formula; system; theory; remark; IR intensity per cell with the field normal to the surface [km/mol]
amorphous SiO2 with 4.1 OH per nm²; band of the O-H stretch of hydrogen-bonded OH bonded to Si (one mode per cell) at the reacting site after the step O-H* + O-MoCl4* → (O)2MoCl3* + HCl (earlier: MoCl5 binds at O-H and loses Cl as HCl), 1.5 nm² cell; r2SCAN+rVV10; "not checked against measurements; one small patch, and a learned potential made the glass; the product may have lower forms"; 26
(0001) surface of β-Si3N4 bearing 6.0 NH2 and 6.0 NH per square nanometer; "band of the antisymmetric Si-C stretch of CH3 bonded to Si (mixed with the rock of CH3 bonded to Si; skeletal bend at Si bonded to two C, Cl and N; one mode per cell) at the reacting site after the step N-H* + SiMe3Cl → N-SiMe2Cl* + CH4, cell covering 1.5 square nanometres"; PBEsol; "not checked against measurements; the product may have lower forms"; 4.3